Computed values

A Zn atom (bonded to 4 O; 3.80 Å from the defect) at an O vacancy with one H 2.1 Å away (charge -1; as H on metal; the missing O was bonded to 1 Ga and 2 Zn; the metals nearest to the vacant site are Ga at 1.4 Å, Zn at 1.7 Å, Zn at 1.7 Å, Zn at 2.9 Å and Ga at 3.2 Å) in gallium zinc oxide (amorphous, 1 Ga per 5 Zn) was studied in LAK on r2SCAN geometries (remark: such values missed their lab check; a learned potential made the glass; metals trap two of the electrons, and in HSE06 such forms are almost never as stable as charge +1), where its quadrupole coupling C_Q of ⁶⁷Zn equals 19.9 MHz.